tetragonal Br4Cl2Cs2Se (I4/mmm, No. 139)
functional: r2SCAN+rVV10
remark: without LO-TO splitting
highest zone-center phonon frequency: 247 cm-1

high-pressure VPP
functional: r2SCAN+U
remark: without LO-TO splitting
highest zone-center phonon frequency: 1227 cm-1

cubic FeRuSiTi (F-43m, No. 216)
functional: r²SCAN
remark: without LO-TO splitting
highest zone-center phonon frequency: 323 cm-1

tetragonal ordered Ba0.875Sr0.125TiO3 (I4mm, No. 107)
functional: r²SCAN
remark: has imaginary modes; without LO-TO splitting
highest zone-center phonon frequency: 785 cm-1